Calculated properties

- Lu12OsTa3O28 [C2]: r2SCAN magnetic moment per atom 0.0 Bohr magnetons per atom
- Ge1 Te3 Y4(201) surface [Cmmm]: r2SCAN adsorption energy of the undissociated NH3 molecule with the r²SCAN meta-GGA -1.03 eV
- AgIn2AsS2 [I-4m2], interstitial Li: a hydrogen-like model (on r²SCAN+rVV10's band mass) (remark: a hydrogen-like estimate) donor transition level below the conduction band minimum 0.01 eV, depth ΔE of the deepest defect level from the closer of E_c and E_v 0.01 eV
- Ca3Lu4O9 [R3]: HSE06 calculated smallest direct gap 5.42 eV